DFT results

Ba3CuPtO6 (C2/c); r2SCAN; barium phonon band centre 110 cm⁻¹; copper phonon band centre 200 cm⁻¹; platinum phonon band centre 189 cm⁻¹; oxygen phonon band centre 386 cm⁻¹
KNiGa2(PO4)3·2H2O (C2/c); r2SCAN+U; potassium phonon band centre 79 cm⁻¹; nickel phonon band centre 210 cm⁻¹; gallium phonon band centre 251 cm⁻¹; hydrogen phonon band centre 1706 cm⁻¹; phosphorus phonon band centre 649 cm⁻¹; oxygen phonon band centre 508 cm⁻¹
wurtzite MgO (P63mc); r2SCAN; magnesium phonon band centre 362 cm⁻¹; oxygen phonon band centre 452 cm⁻¹
HgCuAgSiSe4 (I-4); r2SCAN; ⟨ωph⟩ 149 cm⁻¹; Debye characteristic temperature from the first moment of the phonon spectrum 286 K; maximum phonon gap 156 cm⁻¹; ZPE 27.7 meV atom⁻¹; mass-specific isochoric heat capacity at 298 K 0.262 J/g·K
SnCaBa (Pnma); r2SCAN; barium phonon band centre 67 cm⁻¹; calcium phonon band centre 149 cm⁻¹; tin phonon band centre 87 cm⁻¹
vacancy-ordered double perovskite cesium hexachloroplatinate; r2SCAN+rVV10; cesium phonon band centre 62 cm⁻¹; platinum phonon band centre 150 cm⁻¹; chlorine phonon band centre 189 cm⁻¹
RbNa3Li12Si4O16 (I4/m); r2SCAN; rubidium phonon band centre 99 cm⁻¹; sodium phonon band centre 173 cm⁻¹; lithium phonon band centre 436 cm⁻¹; silicon phonon band centre 588 cm⁻¹; oxygen phonon band centre 461 cm⁻¹
MnPbCaCl6 (P-31c); r2SCAN+U+rVV10; calcium phonon band centre 188 cm⁻¹; lead phonon band centre 62 cm⁻¹; manganese phonon band centre 147 cm⁻¹; chlorine phonon band centre 147 cm⁻¹
Cs2ZrI6O18 (R-3); r2SCAN; cesium phonon band centre 67 cm⁻¹; zirconium phonon band centre 221 cm⁻¹; iodine phonon band centre 191 cm⁻¹; oxygen phonon band centre 397 cm⁻¹
CdMgSe2 (P3m1); r2SCAN+rVV10; magnesium phonon band centre 246 cm⁻¹; cadmium phonon band centre 101 cm⁻¹; selenium phonon band centre 140 cm⁻¹
LiBaPO4 (P31c); r2SCAN; lithium phonon band centre 459 cm⁻¹; barium phonon band centre 96 cm⁻¹; phosphorus phonon band centre 640 cm⁻¹; oxygen phonon band centre 476 cm⁻¹
clinopyroxene MgCaGe2O6; r2SCAN; calcium phonon band centre 212 cm⁻¹; magnesium phonon band centre 323 cm⁻¹; germanium phonon band centre 300 cm⁻¹; oxygen phonon band centre 471 cm⁻¹
C14H10O6U (C2/m); r2SCAN+rVV10; uranium phonon band centre 136 cm⁻¹; hydrogen phonon band centre 1665 cm⁻¹; carbon phonon band centre 866 cm⁻¹; oxygen phonon band centre 462 cm⁻¹
Sr3Te2Se (P-3m1); r2SCAN+rVV10; strontium phonon band centre 110 cm⁻¹; tellurium phonon band centre 93 cm⁻¹; selenium phonon band centre 113 cm⁻¹
VCeO4Cl (C2/m); r2SCAN; cerium phonon band centre 140 cm⁻¹; vanadium phonon band centre 415 cm⁻¹; oxygen phonon band centre 385 cm⁻¹; chlorine phonon band centre 159 cm⁻¹
UPr3O6Cl3 (P63/m); r2SCAN; praseodymium phonon band centre 121 cm⁻¹; uranium phonon band centre 158 cm⁻¹; oxygen phonon band centre 396 cm⁻¹; chlorine phonon band centre 165 cm⁻¹
CuNi (P63/mmc); r2SCAN; nickel phonon band centre 197 cm⁻¹; copper phonon band centre 191 cm⁻¹
(C8H14N2)Br2 (P-1); r2SCAN+rVV10; carbon phonon band centre 853 cm⁻¹; hydrogen phonon band centre 1715 cm⁻¹; nitrogen phonon band centre 688 cm⁻¹; bromine phonon band centre 77 cm⁻¹
GeSiSe3 (P-31m); r2SCAN+rVV10; germanium phonon band centre 119 cm⁻¹; silicon phonon band centre 358 cm⁻¹; selenium phonon band centre 133 cm⁻¹
ZrBa4O6 (R-3c); r2SCAN; barium phonon band centre 100 cm⁻¹; zirconium phonon band centre 218 cm⁻¹; oxygen phonon band centre 316 cm⁻¹
Bi2O2S (bismuth oxysulfide) (Pnnm); r2SCAN; bismuth phonon band centre 91 cm⁻¹; oxygen phonon band centre 368 cm⁻¹; sulfur phonon band centre 150 cm⁻¹
SnRhCa2O6 (P21/c); r2SCAN; calcium phonon band centre 215 cm⁻¹; rhodium phonon band centre 259 cm⁻¹; tin phonon band centre 207 cm⁻¹; oxygen phonon band centre 412 cm⁻¹
In2Ag2GeS6 (Cc); r2SCAN; silver phonon band centre 61 cm⁻¹; indium phonon band centre 119 cm⁻¹; germanium phonon band centre 217 cm⁻¹; sulfur phonon band centre 244 cm⁻¹
B20 GaPd; r2SCAN; palladium phonon band centre 132 cm⁻¹; gallium phonon band centre 153 cm⁻¹
Ni7Co (P-6m2); r2SCAN; cobalt phonon band centre 201 cm⁻¹; nickel phonon band centre 196 cm⁻¹
Sn2S3O12 (R-3); r2SCAN+rVV10; tin phonon band centre 153 cm⁻¹; sulfur phonon band centre 678 cm⁻¹; oxygen phonon band centre 509 cm⁻¹
Ru6Gd4O19 (I23); r2SCAN; gadolinium phonon band centre 96 cm⁻¹; ruthenium phonon band centre 269 cm⁻¹; oxygen phonon band centre 441 cm⁻¹
PS2F (Pnna); r2SCAN+rVV10; phosphorus phonon band centre 420 cm⁻¹; sulfur phonon band centre 268 cm⁻¹; fluorine phonon band centre 331 cm⁻¹
GdNaCl4 (P-1); r2SCAN+rVV10; sodium phonon band centre 137 cm⁻¹; gadolinium phonon band centre 110 cm⁻¹; chlorine phonon band centre 163 cm⁻¹
Zr3HfC4 (Pm-3m); r2SCAN; hafnium phonon band centre 151 cm⁻¹; zirconium phonon band centre 221 cm⁻¹; carbon phonon band centre 536 cm⁻¹
LiZnP (F-43m); r2SCAN; lithium phonon band centre 358 cm⁻¹; zinc phonon band centre 138 cm⁻¹; phosphorus phonon band centre 272 cm⁻¹
ZrPd2O6 (P-31m); r2SCAN; palladium phonon band centre 274 cm⁻¹; zirconium phonon band centre 192 cm⁻¹; oxygen phonon band centre 465 cm⁻¹